Calculated properties

formula  space group  functional  remark  result  observed
monoclinic C3 Mn5 Mo1  Cm  r²SCAN  the magnetic order is undecided  total magnetic moment per atom 1.38 μ_B/atom  -
Na7NbO6  P213  r²SCAN  -  V/N 14.6 Å³ per atom  -
trigonal Al1 Mg1 Sb1  P3  r2SCAN+rVV10  -  V/N 24.5 Å³ per atom  -
monoclinic In1 Pt1 Si2  P2/m  r²SCAN  -  total magnetic moment per atom 0.00 μ_B/atom  -
monoclinic Fe1 O3 V1  C2/m  r2SCAN, by a search for non-collinear orders  -  net magnetic moment (non-collinear calculation) 3.00 μB per formula unit  -
orthorhombic O2 V1  Pbcn  r²SCAN  -  formation enthalpy -2.63 eV per atom  V2O4 (P21/c): formation enthalpy -342 kcal/mol (298 K)
tetragonal Ag2 Mg1 O2  I4̄2d  r²SCAN  -  calculated bandgap 0.31 eV  -
orthorhombic O3 Pb1 Re1  Imma  HSE06  -  calculated direct band gap 1.75 eV  -
monoclinic Au2 Tc1 Tl5  P2₁/m  r²SCAN  -  formation enthalpy 0.02 eV per atom  -
monoclinic Cu1 W1  P2/m  r²SCAN  -  total magnetic moment per atom 0.00 μ_B/atom  -
monoclinic Al2 Be1 In1 N5 Si1  Cc  HSE06  -  calculated direct band gap 4.54 eV; density ρ 4.43 g/cm³; energy relative to competing phases 89 meV per atom  -
triclinic Cu9 F60 Ta10  P1̄  r2SCAN+U  the magnetic order is undecided  largest local moment 0.21 Bohr magnetons; magnetic polarization J 0.01 T; magnitude of the spin polarization at the Fermi level 99 %; ferromagnetic stabilization energy relative to the lowest competing magnetic order 1 meV per magnetic atom  -